Task: estimate the r²SCAN+rVV10 result for the (010) face of Ge2Sb2SeTe4 (No. 8) (t_film = 8.9 Å).
Answer: ionization energy 4.85 eV

Q: What does HSE give for a neutral tellurium vacancy (VTe) (next to 1 Cd, 1 Hg and 2 Mg) in ordered Mg0.4Cd0.4Hg0.2Te (No. 5) (30-atom supercell)?
A: The calculated widest gap near the Fermi level is 2.144 eV and the calculated gap between filled and empty levels is 2.144 eV.